{"compound": "a-GeSe₂", "system": "reaction Se-Se + HBr → Se-Br + H-Se of one molecule with one Se-Se bond, mean value for 3 representative bonds", "method": "r2SCAN+rVV10", "remark": "barely checked against measurements; a learned potential made the glass; probably about 0.2 eV too low, to judge by coupled cluster on molecules; many such bonds gave no path; at some sites the attacked bond doesn't fully break; at some sites it includes a lasting rearrangement of the glass", "transition-state energy relative to the gas-phase molecule and pristine glass [eV]": 1.11}
{"compound": "amorphous TeO2", "system": "reaction Te-O + H2O → Te-OH + H-O of one molecule with one Te-O bond, at one 2.11 Å bond picked for a low transition state, with the attacked Te bonded to 4 O, and the leaving O to 2 Te at an angle of 125° to the bond", "method": "rev-vdW-DF2 on r2SCAN+rVV10 geometries", "remark": "barely checked against measurements; a learned potential made the glass; other bonds change too; probably about 0.2 eV too low, to judge by coupled cluster on molecules", "transition-state energy relative to the gas-phase molecule and pristine glass [eV]": 0.07, "reaction barrier measured from the molecule's most stable state beside the bond [eV]": 0.59}
{"compound": "clean InN(0001)-(2×2) with In adatoms", "system": "reaction HCl(g) → Cl* + H* (dissociative adsorption; Cl goes to the In adatom and H to the In rest atom) at an adatom and the nearest rest atom (bare In and bare In), cell cross-section 1.30 nm² parallel to the surface", "method": "RPBE//r2SCAN+rVV10", "remark": "r2SCAN+rVV10 missed its lab check on barriers; a barrierless path may exist; its electronic state is in doubt; the path was followed in a higher electronic state", "transition-state energy relative to the separated reactants [eV]": 0.17, "reverse reaction barrier [eV]": 1.54}
{"compound": "a-InGaZnO₄", "system": "reaction Ga-O + H2O → Ga-OH + H-O of one molecule with one Ga-O bond, one representative site: d(Ga–O) = 1.84 Å, attacked Ga neighbors 4 O, leaving O neighbors 2 Ga + 1 Zn, ∠Ga–O–X = 118°, 122° from this bond", "method": "r2SCAN on r2SCAN+rVV10 geometries", "remark": "barely checked against measurements; a learned potential made the glass; other bonds change too; probably about 0.2 eV too low, to judge by coupled cluster on molecules; the search is unsure in glasses with a metal; the attacked bond doesn't fully break; includes a lasting rearrangement of the glass", "transition-state energy relative to the gas-phase molecule and pristine glass [eV]": 1.62}
{"compound": "densified amorphous SiO2", "system": "reaction Si-O + H2 → Si-H + H-O of one molecule with one Si-O bond, at one 1.65 Å bond picked for a low transition state, with the attacked Si bonded to 4 O, and the leaving O to 2 Si at an angle of 124° to the bond", "method": "PBE0-D3(BJ) on r2SCAN+rVV10 geometries", "remark": "barely checked against measurements; the glass is a bond-switching model; probably about 0.2 eV too low, to judge by coupled cluster on molecules", "transition-state energy relative to the gas-phase molecule and pristine glass [eV]": 1.76, "reaction barrier measured from the molecule's most stable state beside the bond [eV]": 1.42}
{"compound": "a-SiO₂ with OH:Si = 1:6 (Si₃₆O₇₅H₆ cell)", "system": "reaction Si-OH + HBr → Si-Br + H2O of one molecule with one Si-OH bond, reaction at Si in 4-fold O coordination, cleaving a representative 1.61 Å bond to O that links 1 H and 1 Si at an angle of 120°", "method": "rev-vdW-DF2 on r2SCAN+rVV10 geometries", "remark": "barely checked against measurements; the glass is a bond-switching model; probably about 0.2 eV too low, to judge by coupled cluster on molecules; leaves out any barrier to the bond's final parting", "transition-state energy relative to the gas-phase molecule and pristine glass [eV]": 0.92, "reaction barrier measured from the molecule's most stable state beside the bond [eV]": 0.12}
{"compound": "amorphous SiOₓ with x = 1.5 (modelled as Si44O66)", "system": "reaction Si-Si + H2 → Si-H + H-Si of one molecule with one Si-Si bond, mean over 2 typical bonds", "method": "rev-vdW-DF2 on r2SCAN+rVV10 geometries", "remark": "barely checked against measurements; the glass is a bond-switching model; probably about 0.2 eV too low, to judge by coupled cluster on molecules", "transition-state energy relative to the gas-phase molecule and pristine glass [eV]": 2.26, "reaction barrier measured from the molecule's most stable state beside the bond [eV]": 2.14}
{"compound": "β-Si3N4(10-10) with 4.5 NH2 and 4.5 NH per nm²", "system": "etch step (*N)2SiF2 + HCl(g) → (*N)SiClF2 + *NH (HCl breaking the Si-N back bond; once the site has reacted with 1 HF), 1.32 nm² cell", "method": "rev-vdW-DF2//r2SCAN+rVV10", "remark": "r2SCAN+rVV10 missed its lab check on barriers; a higher saddle may lie on the way; the saddle covers only a later part of the step", "transition-state energy relative to the separated reactants [eV]": 1.00}
{"compound": "a-As₂Se₃", "system": "reaction As-As + HF → As-F + H-As of one molecule with one As-As bond, one bond, 2.55 Å, low-TS site, attacked As: 2 Se, 1 As, leaving As: 2 Se, 1 As, at 101° and 103° to the bond", "method": "r2SCAN+rVV10", "remark": "barely checked against measurements; a learned potential made the glass; other bonds change too; probably about 0.2 eV too low, to judge by coupled cluster on molecules; the highest of 3 saddles", "transition-state energy relative to the gas-phase molecule and pristine glass [eV]": 0.76, "reaction barrier measured from the molecule's most stable state beside the bond [eV]": 1.22}
{"compound": "a-Hf₂Si₂O₅N₂", "system": "reaction Hf-O + H2 → Hf-H + H-O of one molecule with one Hf-O bond, single representative site, Hf-O length 2.33 Å, attacked Hf coordination 5 O + 2 N, leaving O coordination 1 Si + 2 Hf, angles at O of 87 and 108 deg to the bond", "method": "r2SCAN on r2SCAN+rVV10 geometries", "remark": "barely checked against measurements; a learned potential made the glass; probably about 0.2 eV too low, to judge by coupled cluster on molecules; the search is unsure in glasses with a metal; the attacked bond doesn't fully break", "transition-state energy relative to the gas-phase molecule and pristine glass [eV]": 1.82}
{"compound": "a-LaAlO₃", "system": "reaction Al-O + H2O → Al-OH + H-O of one molecule with one Al-O bond, at one 1.76 Å bond picked for a low transition state and for a low product, with the attacked Al bonded to 4 O, and the leaving O to 2 Al and 1 La at angles of 95° and 121° to the bond", "method": "PBE0-D3(BJ) on r2SCAN+rVV10 geometries", "remark": "barely checked against measurements; a learned potential made the glass; other bonds change too; probably about 0.2 eV too low, to judge by coupled cluster on molecules; the search is unsure in glasses with a metal; the attacked bond doesn't fully break; the energy may include a settling of the glass", "transition-state energy relative to the gas-phase molecule and pristine glass [eV]": -0.39}
{"compound": "amorphous Si₃₆F₈O₆₈ representing fluorosilicate glass (SiOF) with 7 at.% F", "system": "reaction Si-O + H2S → Si-SH + H-O of one molecule with one Si-O bond, at a typical Si–O–Si linkage of 142°, breaking bond 1.62 Å, target Si bonded to 4 O, leaving O to 2 Si", "method": "r2SCAN on r2SCAN+rVV10 geometries", "remark": "barely checked against measurements; the glass is a bond-switching model; probably about 0.2 eV too low, to judge by coupled cluster on molecules", "transition-state energy relative to the gas-phase molecule and pristine glass [eV]": 2.52, "reaction barrier measured from the molecule's most stable state beside the bond [eV]": 2.69}
{"compound": "organosilicate glass (SiCOH) with CH2 as a quarter of its bridges (modelled as Si32C16O48H32)", "system": "reaction Si-O + H2S → Si-SH + H-O of one molecule with one Si-O bond, at one 1.64 Å bond picked for a low transition state, with the attacked Si bonded to 3 O and 1 C, and the leaving O to 2 Si at an angle of 135° to the bond", "method": "rev-vdW-DF2 on r2SCAN+rVV10 geometries", "remark": "barely checked against measurements; the glass is a bond-switching model; probably about 0.2 eV too low, to judge by coupled cluster on molecules", "transition-state energy relative to the gas-phase molecule and pristine glass [eV]": 1.30, "reaction barrier measured from the molecule's most stable state beside the bond [eV]": 1.39}
{"compound": "amorphous GeSe", "system": "reaction Ge-Se + CH3OH → Ge-OCH3 + H-Se of one molecule with one Ge-Se bond, at one 2.4 Å bond picked as typical, with the attacked Ge bonded to 2 Se and 2 Ge, and the leaving Se to 2 Ge at an angle of 96° to the bond", "method": "PBE0-D3(BJ) on r2SCAN+rVV10 geometries", "remark": "barely checked against measurements; a learned potential made the glass; probably about 0.2 eV too low, to judge by coupled cluster on molecules", "transition-state energy relative to the gas-phase molecule and pristine glass [eV]": 2.49, "reaction barrier measured from the molecule's most stable state beside the bond [eV]": 3.17}
{"compound": "BPSG (Si₂₈B₆P₄O₇₅ model, Si:B:P = 14:3:2)", "system": "reaction Si-O + HBr → Si-Br + H-O of one molecule with one Si-O bond, at a typical Si–O–Si linkage of 150°, breaking bond 1.61 Å, target Si bonded to 4 O, leaving O to 2 Si", "method": "r2SCAN on r2SCAN+rVV10 geometries", "remark": "barely checked against measurements; the glass is a bond-switching model; probably about 0.2 eV too low, to judge by coupled cluster on molecules", "transition-state energy relative to the gas-phase molecule and pristine glass [eV]": 2.07, "reaction barrier measured from the molecule's most stable state beside the bond [eV]": 2.12}
{"compound": "a-HfSiO₄", "system": "reaction Hf-O + H2S → Hf-SH + H-O of one molecule with one Hf-O bond, single 2.09 Å bond picked for low TS energy, attacked Hf 6-fold coordinated by O, leaving O 3-fold coordinated by Hf with its other bonds at 97° and 151° to this one", "method": "r2SCAN on r2SCAN+rVV10 geometries", "remark": "barely checked against measurements; a learned potential made the glass; other bonds change too; probably about 0.2 eV too low, to judge by coupled cluster on molecules; the search is unsure in glasses with a metal; the attacked bond doesn't fully break", "transition-state energy relative to the gas-phase molecule and pristine glass [eV]": 0.15, "reaction barrier measured from the molecule's most stable state beside the bond [eV]": 0.81}
{"compound": "Si(110) capped by a monolayer of F, one on each topmost Si", "system": "etch step (*Si)SiF3 + Cl(g) → *Si• + SiClF3(g) (Cl• breaking the last Si-Si back bond; once the site has reacted with 2 F2), simulation cell with a 1.25 nm² cross-section parallel to the surface", "method": "HSE06-D3(BJ)//r2SCAN+rVV10 with a CCSD(T) cluster correction", "remark": "this method missed its lab check on barriers; a barrierless path may exist; semilocal DFT tends to lower or remove radicals' barriers; without the halogen atom's spin-orbit coupling", "transition-state energy relative to the separated reactants [eV]": 0.45}
{"compound": "a-MgSiO₃", "system": "reaction Mg-O + H2 → Mg-H + H-O of one molecule with one Mg-O bond, one scissile bond of 2.01 Å picked for a low-energy TS, attacked Mg centre bearing 4 O, departing O bearing 1 Si and 3 Mg at 88°, 91° and 122° to the scissile bond", "method": "r2SCAN on r2SCAN+rVV10 geometries", "remark": "barely checked against measurements; a learned potential made the glass; other bonds change too; probably about 0.2 eV too low, to judge by coupled cluster on molecules; the search is unsure in glasses with a metal; includes a lasting rearrangement of the glass; a higher saddle may lie on the way", "transition-state energy relative to the gas-phase molecule and pristine glass [eV]": 1.33}
{"compound": "organosilicate glass (SiCOH) with one methyl group to three Si (modelled as Si30C10O55H30)", "system": "reaction Si-O + CH3OH → Si-OCH3 + H-O of one molecule with one Si-O bond, at one 1.6 Å bond picked as typical, with the attacked Si bonded to 4 O, and the leaving O to 2 Si at an angle of 147° to the bond", "method": "rev-vdW-DF2 on r2SCAN+rVV10 geometries", "remark": "barely checked against measurements; the glass is a bond-switching model; probably about 0.2 eV too low, to judge by coupled cluster on molecules; leaves out any barrier to the bond's final parting", "transition-state energy relative to the gas-phase molecule and pristine glass [eV]": 1.54, "reaction barrier measured from the molecule's most stable state beside the bond [eV]": 1.82}
{"compound": "amorphous SiOCN with 11% H (modelled as Si40O40N18C10H14)", "system": "reaction Si-O + H2S → Si-SH + H-O of one molecule with one Si-O bond, at one 1.63 Å bond picked for a low transition state, with the attacked Si bonded to 4 O, and the leaving O to 2 Si at an angle of 144° to the bond", "method": "r2SCAN+rVV10", "remark": "barely checked against measurements; the glass is a bond-switching model; probably about 0.2 eV too low, to judge by coupled cluster on molecules", "transition-state energy relative to the gas-phase molecule and pristine glass [eV]": 0.90, "reaction barrier measured from the molecule's most stable state beside the bond [eV]": 1.53}
{"compound": "porous OSG low-k dielectric (SiCOH) with Si:CH3 = 3:2 (represented by Si₂₇C₁₈O₄₅H₅₄)", "system": "reaction Si-O + H2S → Si-SH + H-O of one molecule with one Si-O bond, lowest of all such bonds tested", "method": "r2SCAN on r2SCAN+rVV10 geometries", "remark": "barely checked against measurements; the glass is a bond-switching model; probably about 0.2 eV too low, to judge by coupled cluster on molecules", "transition-state energy relative to the gas-phase molecule and pristine glass [eV]": 1.68}
{"compound": "amorphous Si₄₀C₄₄H₆₀ (SiC:H, [H] = 42 at.%)", "system": "reaction Si-C + HBr → Si-Br + H-C of one molecule with one Si-C bond, d(Si–C) = 1.89 Å, bond selected for a low-lying product, attacked Si 4-fold coordinated by C, leaving C bonded to 1 H and 3 Si, angles 84°, 113°, 116° to the bond", "method": "rev-vdW-DF2 on r2SCAN+rVV10 geometries", "remark": "barely checked against measurements; the glass is a bond-switching model; probably about 0.2 eV too low, to judge by coupled cluster on molecules", "transition-state energy relative to the gas-phase molecule and pristine glass [eV]": 1.59, "reaction barrier measured from the molecule's most stable state beside the bond [eV]": 1.26}
{"compound": "a-Al₃O₃N", "system": "reaction Al-N + H2 → Al-H + H-N of one molecule with one Al-N bond, at one 1.93 Å Al–N bond picked for a low product, with the attacked Al bonded to 2 O and 2 N, and the leaving N to 4 Al at 100°, 107° and 107° to the bond", "method": "r2SCAN+rVV10", "remark": "barely checked against measurements; a learned potential made the glass; other bonds change too; probably about 0.2 eV too low, to judge by coupled cluster on molecules; the search is unsure in glasses with a metal", "transition-state energy relative to the gas-phase molecule and pristine glass [eV]": 2.41, "reaction barrier measured from the molecule's most stable state beside the bond [eV]": 1.11}
{"compound": "amorphous TiSi2O6", "system": "reaction Si-O + H2O → Si-OH + H-O of one molecule with one Si-O bond, at one 1.61 Å bond picked as typical, with the attacked Si bonded to 4 O, and the leaving O to 2 Si at an angle of 155° to the bond", "method": "r2SCAN+rVV10", "remark": "barely checked against measurements; a learned potential made the glass; other bonds change too; probably about 0.2 eV too low, to judge by coupled cluster on molecules; the search is unsure in glasses with a metal", "transition-state energy relative to the gas-phase molecule and pristine glass [eV]": 1.15}